Relaxed structures from a DFT study of interstitial H near the interface of SiO2 on Si(001)

They can include metastable forms and reference structures, such as a clean host or a free molecule. Learned potentials proposed many of the starting structures, and made any amorphous part.

A periodic cell (H7O86Si166, net moment 1 μB), relaxed in r2SCAN:
259
Lattice="12.1738 0 0 0 12.1738 0 -0.3008 0.1299 29.8115" pbc="T T T"
O 0.969 8.33 0.006
O 5.975 6.069 0.114
Si 9.359 11.25 0.106
O 3.816 1.388 0.21
Si 2.465 8.952 0.408
Si 2.266 0.924 0.538
O 10.421 10.094 0.478
Si 4.483 5.548 0.638
Si 11.729 7.681 0.635
Si 7.116 10.564 0.631
Si 5.296 1.923 0.691
Si 11.912 3.912 0.731
Si 7.458 6.616 0.695
Si 9.562 3.287 0.888
O 9.876 0.309 1.005
Si 2.328 10.984 1.685
Si 3.52 7.338 1.825
Si 6.119 0.081 1.923
Si 1.12 2.436 1.947
Si 7.203 8.592 1.943
Si 10.91 9.438 1.924
Si 8.417 4.961 2.044
Si 12.105 5.87 1.984
Si 4.826 3.733 2.07
Si 9.664 1.397 2.213
Si 4.179 11.562 3.148
Si 5.325 8.01 3.245
Si 0.519 10.42 3.166
Si 2.923 3.139 3.315
Si 1.768 6.641 3.261
Si 9.045 9.096 3.333
Si 7.81 0.69 3.433
Si 11.585 1.783 3.446
Si 6.645 4.281 3.414
Si 10.253 5.555 3.39
Si 1.13 8.552 4.544
Si 3.55 1.22 4.565
Si 5.997 6.18 4.644
Si 4.755 9.806 4.632
Si 10.883 3.678 4.694
Si 2.369 4.917 4.723
Si 8.448 10.964 4.672
Si -0.043 12.112 4.724
Si 7.209 2.48 4.792
Si 9.658 7.346 4.761
Si 1.785 0.61 6.021
Si 5.336 1.834 6.024
Si 0.526 4.306 6.049
Si 4.206 5.53 6.039
Si 11.528 7.973 6.02
Si 2.934 9.159 5.975
Si 6.601 10.37 6.012
Si 10.268 11.558 6.05
Si 9.071 3.072 6.08
Si 7.806 6.738 6.059
Si 9.675 1.228 7.401
Si 1.148 2.454 7.371
Si 4.783 3.68 7.382
Si 8.437 4.905 7.412
Si -0.067 6.138 7.392
Si 3.572 7.357 7.379
Si 7.212 8.562 7.411
Si 10.888 9.756 7.423
Si 2.363 10.966 7.387
Si 5.992 12.195 7.381
Si 7.83 0.636 8.736
Si 11.501 1.855 8.748
Si 2.963 3.084 8.739
Si 10.277 5.525 8.749
Si 1.757 6.731 8.75
Si 6.609 4.274 8.757
Si 5.394 7.939 8.766
Si 9.05 9.147 8.775
Si 0.539 10.392 8.766
Si 4.181 11.573 8.751
Si -0.07 0.049 10.125
Si 3.569 1.252 10.087
Si 7.242 2.46 10.111
Si 10.904 3.694 10.104
Si 2.378 4.906 10.111
Si 5.998 6.096 10.13
Si 9.645 7.308 10.137
Si 1.135 8.548 10.107
Si 4.794 9.764 10.12
Si 8.442 10.997 10.107
Si 5.402 1.848 11.443
Si 1.759 0.666 11.478
Si 9.072 3.104 11.464
Si 0.572 4.279 11.474
Si 4.18 5.5 11.517
Si 7.822 6.684 11.511
Si 11.481 7.927 11.468
Si 2.964 9.136 11.456
Si 6.619 10.386 11.468
Si 10.263 11.622 11.469
Si 9.692 1.303 12.824
Si 4.81 3.64 12.841
Si -0.026 6.102 12.816
Si 7.203 8.546 12.808
Si 10.831 9.761 12.788
Si 2.348 10.972 12.768
Si 5.999 12.219 12.818
Si 1.198 2.488 12.887
Si 8.453 4.867 12.911
Si 3.565 7.344 12.867
Si 7.831 0.749 14.145
Si 0.51 10.349 14.08
Si 4.156 11.555 14.14
Si 11.51 1.919 14.22
Si 10.355 5.504 14.204
Si 1.753 6.695 14.245
Si 5.405 7.966 14.208
Si 8.995 9.185 14.162
Si 3.063 3.007 14.289
Si 6.587 4.232 14.273
Si 8.382 11.088 15.441
Si -0.094 12.171 15.422
Si 6.02 6.139 15.533
Si 9.726 7.372 15.478
Si 1.084 8.565 15.521
Si 3.609 1.104 15.639
Si 10.93 3.718 15.648
Si 2.518 4.89 15.593
Si 4.796 9.791 15.566
Si 7.148 2.398 15.702
Si 10.284 11.476 16.741
Si 1.778 0.115 16.817
Si 7.996 6.492 16.754
Si 11.296 8.491 16.847
Si 2.842 9.366 16.819
Si 6.469 10.932 16.795
Si 0.691 4.341 16.939
Si 5.567 1.059 17.012
Si 8.923 3.438 17.015
Si 4.312 5.563 17.03
O 8.348 4.974 17.237
O 10.731 9.966 17.191
O 2.322 10.829 17.328
O 0.501 5.825 17.59
H 4.777 4.336 17.743
H 10.06 0.135 17.941
O 7.873 7.561 17.981
O 1.251 0.777 18.206
O 9.236 2.544 18.239
O 1.063 3.373 18.192
O 3.071 8.426 18.155
O 6.943 10.13 18.162
O 11.507 7.949 18.369
Si 4.149 7.307 18.654
Si 11.844 6.451 18.823
Si 7.051 8.657 18.834
O 5.542 8.088 18.95
O 10.486 5.589 18.972
Si 1.57 2.107 19.054
Si 4.605 1.364 19.207
O 3.184 2.188 19.237
O 4.342 12.03 19.799
O 3.714 6.74 20.132
O 5.587 2.173 20.206
O 0.546 6.467 20.168
O 7.832 8.811 20.236
O 8.388 4.721 20.402
Si 9.993 4.882 20.351
O 0.769 2.016 20.455
O 10.777 3.493 20.48
H 2.153 10.995 20.569
O 6.041 5.735 20.797
Si 3.473 11.401 21.044
O 10.568 0.924 21.095
O 7.95 1.428 21.06
H 2.514 8.045 21.135
O 8.764 11.131 21.15
Si 11.506 2.249 21.168
H 10.368 5.817 21.397
Si 4.686 6.376 21.399
Si 6.541 2.047 21.506
Si 7.256 4.956 21.517
Si 9.107 0.46 21.622
Si 8.139 9.699 21.557
Si 0.627 7.041 21.678
O 4.23 10.122 21.686
O 1.89 8.028 21.867
O 11.464 7.868 22.037
O 6.747 3.536 22.106
O 3.332 0.367 22.189
O 5.069 7.719 22.203
O 3.975 5.264 22.327
O 6.738 9.839 22.343
O 9.192 8.997 22.545
O 5.838 1.113 22.644
O 0.719 5.743 22.645
Si 5.248 9.276 22.6
O 11.737 2.639 22.732
O 7.762 5.866 22.769
O 9.043 0.581 23.243
Si 4.311 1.156 23.2
O 3.849 2.699 23.166
Si 10.444 8.255 23.214
O 9.833 4.423 23.265
Si 3.833 4.246 23.578
Si 10.969 3.462 23.894
Si 8.942 5.64 23.855
O 9.865 6.956 24.007
Si 1.027 5.336 24.171
O 4.986 9.434 24.201
O 2.404 4.521 24.269
O 11.267 9.16 24.28
O 11.285 0.166 24.47
Si 9.848 0.892 24.595
O 4.22 0.459 24.669
O -0.144 4.355 24.723
O 5.001 4.507 24.679
O 10.153 2.457 24.854
O 1.682 11.96 24.98
O 1.11 6.678 25.051
O 4.793 7.047 25.122
O 8.357 5.208 25.288
Si 5.424 8.497 25.452
O 7.05 8.473 25.62
Si 0.207 12.129 25.625
Si 3.077 12.268 25.757
O 9.023 0.371 25.861
Si 4.913 5.616 25.856
Si 11.155 9.374 25.886
O 9.561 9.411 26.144
O -0.261 10.742 26.359
Si 1.095 7.376 26.504
O 2.237 8.524 26.523
O 0.302 1.304 26.564
Si 8.041 9.252 26.648
O 2.897 1.389 26.727
O 11.839 8.127 26.683
O 3.322 11.002 26.73
Si 7.718 5.095 26.756
O 3.633 5.26 26.755
O 6.233 5.73 26.773
O 7.412 10.733 26.846
O 4.804 8.954 26.882
O 7.458 3.558 27.17
Si 8.253 12.076 27.176
Si 3.316 9.477 27.258
Si 1.544 1.919 27.453
O 1.732 3.541 27.617
O 1.359 6.204 27.614
O 7.266 1.04 27.741
Si 2.454 5.002 27.815
O 8.697 5.875 27.79
O 8.13 8.467 28.057
Si 7.284 2.52 28.388
O 9.308 11.724 28.352
Si 8.722 7.153 28.817
O 1.266 1.203 28.884
O 3.021 9.39 28.852
H -0.161 4.283 29.134
O 5.892 2.612 29.233
H 6.019 10.476 29.206
O 8.557 2.8 29.34
O 3.158 5.145 29.273
O 10.258 7.426 29.331

A periodic cell (H7O86Si166, net moment 1 μB), relaxed in r2SCAN:
259
Lattice="12.1738 0 0 0 12.1738 0 -0.3008 0.1299 29.8115" pbc="T T T"
O 5.985 6.058 0.075
Si 9.361 11.237 0.121
O 3.81 1.391 0.183
Si 2.464 8.944 0.414
Si 2.264 0.919 0.541
O 10.426 10.08 0.473
Si 4.499 5.55 0.639
Si 11.738 7.669 0.626
Si 7.117 10.56 0.635
Si 5.286 1.919 0.692
Si 11.915 3.9 0.729
Si 7.469 6.6 0.67
Si 9.566 3.279 0.889
O 9.888 0.31 0.989
Si 2.326 10.979 1.681
Si 3.528 7.335 1.823
Si 6.115 0.08 1.922
Si 1.125 2.43 1.949
Si 7.213 8.578 1.925
Si 10.919 9.421 1.922
Si 8.422 4.956 2.037
Si 12.111 5.861 1.976
Si 4.828 3.732 2.067
Si 9.669 1.389 2.21
Si 4.177 11.559 3.146
Si 5.335 8.003 3.239
Si 0.519 10.413 3.163
Si 2.926 3.137 3.314
Si 1.77 6.637 3.255
Si 9.049 9.086 3.326
Si 7.813 0.686 3.428
Si 11.586 1.78 3.446
Si 6.649 4.281 3.411
Si 10.258 5.55 3.385
Si 1.133 8.546 4.543
Si 3.553 1.219 4.565
Si 6 6.177 4.646
Si 4.761 9.801 4.628
Si 10.886 3.675 4.694
Si 2.372 4.915 4.723
Si 8.448 10.958 4.666
Si -0.042 12.107 4.723
Si 7.214 2.478 4.789
Si 9.66 7.339 4.759
Si 1.786 0.609 6.02
Si 5.341 1.832 6.024
Si 4.208 5.529 6.042
Si 11.53 7.97 6.021
Si 2.939 9.154 5.974
Si 6.602 10.366 6.013
Si 10.267 11.555 6.048
Si 9.072 3.072 6.08
Si 0.53 4.304 6.052
Si 7.808 6.733 6.062
Si 9.676 1.227 7.4
Si 1.152 2.454 7.373
Si 4.785 3.677 7.38
Si 8.438 4.903 7.415
Si -0.064 6.136 7.394
Si 3.575 7.356 7.379
Si 7.212 8.56 7.409
Si 10.886 9.755 7.422
Si 2.367 10.966 7.379
Si 5.996 12.194 7.379
Si 7.83 0.638 8.739
Si 11.5 1.857 8.749
Si 2.966 3.08 8.744
Si 4.181 11.576 8.748
Si 6.607 4.274 8.759
Si 10.278 5.522 8.752
Si 1.761 6.729 8.751
Si 5.396 7.94 8.77
Si 9.047 9.146 8.776
Si 0.54 10.394 8.76
Si -0.068 0.053 10.124
Si 3.572 1.248 10.098
Si 7.24 2.461 10.119
Si 10.905 3.696 10.111
Si 2.383 4.904 10.119
Si 5.994 6.096 10.137
Si 9.643 7.306 10.14
Si 1.133 8.552 10.101
Si 4.795 9.77 10.123
Si 8.441 10.998 10.11
Si 1.756 0.663 11.485
Si 5.402 1.848 11.454
Si 9.069 3.106 11.47
Si 0.574 4.282 11.475
Si 4.181 5.498 11.53
Si 7.819 6.682 11.513
Si 11.484 7.931 11.46
Si 2.962 9.142 11.452
Si 6.617 10.4 11.476
Si 10.264 11.626 11.464
Si 6.005 0.058 12.842
Si 9.686 1.302 12.828
Si -0.024 6.11 12.813
Si 7.194 8.549 12.8
Si 10.835 9.767 12.78
Si 2.341 10.966 12.776
Si 1.197 2.489 12.892
Si 4.824 3.64 12.858
Si 8.454 4.87 12.923
Si 3.552 7.353 12.865
Si 8.993 9.196 14.14
Si 0.504 10.333 14.098
Si 4.147 11.559 14.145
Si 7.841 0.752 14.183
Si 11.509 1.904 14.214
Si 10.361 5.527 14.191
Si 5.391 7.976 14.195
Si 3.061 3.015 14.29
Si 6.598 4.223 14.297
Si 1.746 6.714 14.253
Si -0.1 12.159 15.428
Si 6.004 6.153 15.522
Si 9.726 7.402 15.466
Si 8.373 11.066 15.455
Si 3.588 1.112 15.642
Si 10.942 3.724 15.624
Si 2.524 4.908 15.59
Si 1.058 8.56 15.569
Si 4.779 9.79 15.57
Si 7.178 2.397 15.783
Si 7.968 6.566 16.697
Si 10.281 11.445 16.733
Si 1.766 0.115 16.821
Si 2.829 9.382 16.831
Si 6.446 10.929 16.798
Si 8.944 3.548 16.911
Si 0.696 4.353 16.893
Si 11.261 8.483 16.899
Si 5.543 1.052 17.006
Si 4.309 5.582 17.028
O 8.359 5.058 17.244
O 10.741 9.973 17.297
O 2.319 10.843 17.365
O 0.424 5.803 17.601
H 4.777 4.375 17.779
H 10.037 0.161 17.903
O 7.849 7.598 17.963
O 1.234 0.78 18.226
O 1.041 3.389 18.178
O 3.063 8.457 18.188
O 6.897 10.155 18.2
O 11.369 7.867 18.423
O 9.369 3.097 18.467
Si 4.13 7.32 18.65
Si 7.024 8.67 18.831
Si 11.781 6.383 18.852
Si 1.559 2.128 19.025
O 5.53 8.078 19.003
O 10.469 5.48 19.105
Si 4.585 1.363 19.186
O 3.161 2.193 19.282
Si 9.665 4.195 19.606
O 4.334 12.038 19.816
O 3.676 6.743 20.131
O 5.588 2.169 20.191
O 0.519 6.389 20.177
O 7.825 8.806 20.236
O 0.695 2.097 20.415
O 8.357 4.703 20.388
H 2.127 11.007 20.558
O 10.584 3.521 20.793
O 6.01 5.73 20.813
Si 3.451 11.398 21.034
O 10.56 0.911 21.146
O 7.962 1.441 21.056
Si 11.498 2.227 21.223
H 2.385 8.104 21.172
O 8.747 11.124 21.183
Si 4.64 6.383 21.389
Si 6.519 2.022 21.493
Si 7.215 4.927 21.485
Si 8.104 9.684 21.556
Si 9.082 0.444 21.654
Si 0.565 6.96 21.677
O 4.184 10.104 21.681
O 1.789 7.98 21.918
O 11.334 7.696 22.001
O 6.749 3.511 22.107
O 3.308 0.353 22.195
H 10.094 4.33 22.161
O 5.046 7.707 22.213
O 3.932 5.259 22.31
O 6.702 9.838 22.333
O 5.831 1.083 22.627
O 9.152 8.982 22.56
Si 5.212 9.271 22.595
O 0.663 5.669 22.663
O 7.814 5.809 22.726
O 11.82 2.614 22.78
O 3.859 2.689 23.141
Si 4.301 1.138 23.192
O 9.992 4.47 23.155
Si 10.414 8.24 23.198
O 9.006 0.596 23.268
Si 3.832 4.234 23.557
Si 8.929 5.662 23.858
Si 11.09 3.404 23.967
O 9.833 6.957 24.047
Si 1.056 5.339 24.19
O 11.291 9.135 24.22
O 4.958 9.437 24.194
O 2.404 4.487 24.271
O 11.279 0.236 24.463
Si 9.82 0.902 24.617
O 5.015 4.515 24.629
O 4.223 0.457 24.663
O 10.093 2.504 24.817
O -0.127 4.367 24.796
O 1.142 6.7 25.017
O 1.681 11.975 24.964
O 4.782 7.05 25.117
O 8.464 5.032 25.236
Si 5.416 8.503 25.444
O 7.048 8.475 25.573
Si 0.211 12.151 25.614
Si 4.941 5.61 25.826
Si 11.163 9.367 25.836
Si 3.078 12.271 25.755
O 9.028 0.408 25.895
O 9.565 9.397 26.056
O 11.898 10.748 26.297
O 0.306 1.329 26.545
Si 1.125 7.392 26.486
O 2.256 8.543 26.496
O 6.32 5.726 26.648
O 11.856 8.129 26.631
Si 8.053 9.239 26.607
O 2.898 1.395 26.711
Si 7.772 5.037 26.728
O 3.325 11.005 26.718
O 3.692 5.227 26.75
O 7.432 10.723 26.803
O 4.817 8.963 26.876
O 7.461 3.522 27.157
Si 8.248 12.063 27.201
Si 3.328 9.484 27.266
Si 1.555 1.926 27.459
O 1.75 3.549 27.591
O 1.4 6.201 27.561
O 8.748 5.863 27.714
O 7.252 1.019 27.751
Si 2.49 4.998 27.807
O 8.163 8.435 27.994
Si 7.276 2.501 28.404
O 9.31 11.695 28.352
Si 8.746 7.128 28.786
O 3.023 9.385 28.844
O 1.266 1.199 28.871
H -0.161 4.268 29.128
O 5.879 2.611 29.22
H 6.047 10.482 29.189
O 8.557 2.797 29.328
O 3.172 5.154 29.26
O 10.278 7.414 29.294
O 0.675 8.446 29.788

A periodic cell (H7O86Si166, charge -1), relaxed in r2SCAN:
259
Lattice="12.1738 0 0 0 12.1738 0 -0.3008 0.1299 29.8115" pbc="T T T"
O 0.957 8.327 0.001
O 5.96 6.06 0.107
Si 9.356 11.248 0.099
O 3.809 1.377 0.22
Si 2.455 8.947 0.389
Si 2.255 0.917 0.531
O 10.413 10.087 0.475
Si 4.468 5.536 0.623
Si 11.714 7.676 0.618
Si 7.112 10.559 0.624
Si 5.288 1.911 0.699
Si 11.901 3.906 0.726
Si 7.449 6.608 0.672
Si 9.552 3.276 0.885
O 9.874 0.293 1.021
Si 2.319 10.977 1.677
Si 3.51 7.333 1.81
Si 6.113 0.071 1.925
Si 1.111 2.432 1.942
Si 7.196 8.584 1.931
Si 10.901 9.429 1.917
Si 8.407 4.958 2.033
Si 12.094 5.869 1.974
Si 4.816 3.73 2.067
Si 9.658 1.391 2.216
Si 4.169 11.557 3.145
Si 5.316 8.006 3.235
Si 0.51 10.416 3.16
Si 2.914 3.138 3.312
Si 1.759 6.641 3.252
Si 9.034 9.093 3.327
Si 7.801 0.688 3.435
Si 11.579 1.784 3.446
Si 6.637 4.281 3.409
Si 10.242 5.554 3.381
Si 1.122 8.55 4.54
Si 3.543 1.22 4.561
Si 5.989 6.18 4.639
Si 4.747 9.802 4.627
Si 10.875 3.682 4.691
Si 2.362 4.92 4.717
Si 8.44 10.962 4.67
Si 12.124 12.111 4.72
Si 7.201 2.482 4.789
Si 9.65 7.345 4.756
Si 1.778 0.612 6.018
Si 5.328 1.837 6.022
Si 0.52 4.31 6.045
Si 4.199 5.533 6.038
Si 11.52 7.974 6.018
Si 2.926 9.159 5.974
Si 6.591 10.371 6.011
Si 10.259 11.561 6.046
Si 9.063 3.077 6.077
Si 7.798 6.74 6.058
Si 9.669 1.235 7.398
Si 1.144 2.46 7.368
Si 4.776 3.682 7.383
Si 8.429 4.909 7.413
Si -0.072 6.141 7.392
Si 3.567 7.359 7.381
Si 7.205 8.565 7.412
Si 10.879 9.761 7.419
Si 2.356 10.97 7.383
Si 5.984 12.199 7.381
Si 7.822 0.647 8.735
Si 11.496 1.864 8.743
Si 2.957 3.086 8.743
Si 10.271 5.53 8.749
Si 6.6 4.28 8.76
Si 1.754 6.733 8.751
Si 5.389 7.946 8.772
Si 9.042 9.154 8.775
Si 0.529 10.401 8.761
Si 4.171 11.58 8.752
Si -0.073 0.063 10.121
Si 3.563 1.255 10.098
Si 7.235 2.468 10.119
Si 10.902 3.701 10.106
Si 2.376 4.907 10.118
Si 5.99 6.101 10.138
Si 9.64 7.314 10.138
Si 1.126 8.557 10.097
Si 4.788 9.776 10.124
Si 8.438 11.011 10.105
Si 2.95 9.148 11.45
Si 1.747 0.672 11.489
Si 5.392 1.858 11.454
Si 9.069 3.113 11.468
Si 0.57 4.287 11.477
Si 4.174 5.504 11.529
Si 7.82 6.689 11.514
Si 11.481 7.937 11.463
Si 6.614 10.413 11.469
Si 10.261 11.643 11.464
Si 6.002 0.068 12.841
Si 9.688 1.317 12.836
Si -0.03 6.113 12.817
Si 7.196 8.564 12.791
Si 10.837 9.781 12.771
Si 2.339 10.974 12.777
Si 1.189 2.496 12.901
Si 4.813 3.649 12.865
Si 8.458 4.874 12.923
Si 3.537 7.359 12.862
Si 8.998 9.213 14.126
Si 0.504 10.339 14.096
Si 4.146 11.568 14.145
Si 7.836 0.772 14.178
Si 11.502 1.929 14.235
Si 10.364 5.524 14.201
Si 5.383 7.996 14.168
Si 3.049 3.026 14.3
Si 6.598 4.234 14.286
Si 1.74 6.708 14.258
Si 9.735 7.42 15.444
Si 8.375 11.082 15.441
Si -0.092 12.17 15.426
Si 6.001 6.179 15.479
Si 3.596 1.117 15.644
Si 2.506 4.907 15.617
Si 1.058 8.561 15.564
Si 4.786 9.797 15.561
Si 10.942 3.743 15.674
Si 7.174 2.416 15.782
Si 7.955 6.625 16.662
Si 10.286 11.456 16.727
Si 1.779 0.115 16.824
Si 2.841 9.361 16.827
Si 6.453 10.947 16.791
Si 8.913 3.594 16.939
Si 11.265 8.475 16.904
Si 5.549 1.066 17.014
Si 0.701 4.357 16.983
Si 4.329 5.593 16.991
O 8.31 5.105 17.153
O 10.742 9.975 17.25
O 2.332 10.832 17.328
H 4.813 4.361 17.685
O 0.443 5.804 17.674
H 10.039 0.17 17.894
O 7.856 7.673 17.901
O 1.255 0.768 18.219
O 1.061 3.35 18.216
O 3.073 8.42 18.154
O 6.908 10.197 18.186
O 11.372 7.876 18.41
O 9.265 3.171 18.475
Si 4.168 7.303 18.634
Si 7.041 8.71 18.834
Si 11.769 6.402 18.926
O 5.54 8.12 18.933
Si 1.588 2.089 19.078
O 10.429 5.518 19.063
Si 4.623 1.343 19.224
O 3.202 2.167 19.252
Si 9.71 4.204 19.667
O 4.359 12.004 19.803
O 3.789 6.598 20.038
O 5.626 2.143 20.207
O 0.518 6.459 20.221
O 7.84 8.834 20.218
O 0.804 1.972 20.485
O 10.817 3.439 20.518
O 8.436 4.658 20.511
H 2.144 11.022 20.566
O 6.103 5.73 20.813
Si 3.477 11.387 21.045
O 10.589 0.885 21.122
O 8.017 1.53 21.073
O 8.658 11.2 21.054
Si 11.545 2.199 21.216
Si 4.703 6.349 21.362
Si 6.565 2.059 21.528
Si 8.144 9.735 21.544
Si 9.101 0.459 21.625
Si 7.286 4.957 21.59
Si 0.718 7.029 21.735
O 4.153 10.069 21.7
H 2.286 8.591 21.943
H 9.904 7.021 21.955
O 2.213 7.634 21.958
O 6.718 3.537 22.148
O 5.1 7.7 22.15
O 11.831 8.151 22.095
O 3.364 0.352 22.187
O 4.019 5.222 22.296
O 6.704 9.868 22.283
O 9.236 9.19 22.55
O 5.875 1.081 22.637
Si 5.25 9.247 22.568
O 0.637 5.689 22.659
O 11.761 2.628 22.757
O 7.74 5.845 22.857
Si 10.387 8.068 22.979
O 9.012 0.537 23.242
Si 4.347 1.135 23.201
O 3.89 2.674 23.156
O 9.934 4.543 23.23
Si 3.854 4.227 23.554
Si 10.968 3.497 23.881
Si 8.988 5.695 23.892
O 2.415 4.485 24.221
Si 1.028 5.294 24.168
O 9.789 7.043 24.23
O 11.178 9.067 24.186
O 4.979 9.402 24.17
O 11.278 0.213 24.442
Si 9.83 0.905 24.577
O 4.239 0.437 24.668
O 5.003 4.489 24.674
O 10.081 2.488 24.78
O -0.111 4.297 24.765
O 1.685 11.975 24.927
O 1.162 6.628 25.048
O 4.781 7.032 25.126
O 8.395 5.092 25.285
Si 5.418 8.484 25.436
O 7.039 8.472 25.605
Si 0.198 12.089 25.578
Si 11.128 9.301 25.747
Si 3.066 12.259 25.732
Si 4.918 5.598 25.848
O 9.024 0.4 25.867
O 9.568 9.435 26.179
O -0.254 10.677 26.24
Si 1.076 7.354 26.48
O 2.229 8.498 26.519
O 0.298 1.247 26.561
O 11.825 8.095 26.633
Si 8.05 9.242 26.621
O 2.892 1.376 26.71
Si 7.731 5.058 26.733
O 6.251 5.713 26.746
O 3.284 10.991 26.71
O 3.644 5.231 26.758
O 7.413 10.725 26.841
O 4.791 8.961 26.86
O 7.439 3.534 27.186
Si 3.297 9.464 27.236
Si 8.254 12.065 27.166
Si 1.532 1.895 27.431
O 1.721 3.52 27.605
O 1.354 6.189 27.609
O 7.253 1.013 27.753
Si 2.443 4.984 27.797
O 8.694 5.843 27.788
O 8.102 8.443 28.034
Si 7.274 2.494 28.392
O 9.308 11.734 28.354
Si 8.71 7.138 28.785
O 3.013 9.388 28.838
O 1.265 1.197 28.878
H -0.17 4.274 29.13
O 5.886 2.594 29.245
H 6.009 10.475 29.203
O 8.547 2.771 29.35
O 3.142 5.124 29.267
O 10.24 7.417 29.326
